Computed values

Within TASK, an O vacancy with 2 N in place of 2 O beside it near the interface of amorphous ZrO2 on amorphous Al2O3 (0.1 Å into the amorphous Al2O3 from interface 1) (remark: one site in one model; a metastable level in HSE06; involves a charge at which two N have bonded as N2 or its anion; a nearby site is lower; a lower state of another sort isn't counted; includes a wider rearrangement of the stack; the same calculation in HSE06 missed its lab check) is found to have a defect level (+5/+4) above EV of a-ZrO2 of 1.79 eV. an O vacancy near the interface of amorphous ZrO2 on amorphous SiO2 (2.0 Å into the amorphous ZrO2 from interface 2, at a site bonded to 3 Zr) was studied in TASK (remark: one site in one model; the glass itself may hold the carrier; a lower structure may be missing; the same calculation in HSE06 missed its lab check), where its defect level (+2/0) above EV of a-ZrO2 equals 4.33 eV.